DFT results

Q: What does RPBE give for cubic Co [Fm-3m, cubic] (under [111] uniaxial tensile stress) (remark: not checked against measurements; the functionals may not fail in the same way; in PBEsol an instability sets in before the peak)?
A: The engineering tensile strain at peak stress is 25 %.

Task: estimate the DFT-PBEsol result for orthorhombic Ni₂Si [Pnma, orthorhombic] (Co₂Si prototype, b < a < c setting, [100] tensile loading, other stresses relaxed to zero) (remark: not checked against measurements).
Answer: engineering tensile strain at peak stress 7.5 %

Task: estimate the RPBE result for tetragonal TiAl₃ [I4/mmm, tetragonal] (D0₂₂-type, tensile strain along [110] with all other stress components relaxed) (remark: not checked against measurements).
Answer: engineering tensile strain at peak stress 17.5 %

Q: What does rev-vdW-DF2 give for trigonal SnS₂ [P-3m1, trigonal] (1T phase, [0001] uniaxial tensile loading, remaining stresses relaxed to zero) (remark: not checked against measurements)?
A: The engineering tensile strain at peak stress is 12.5 %.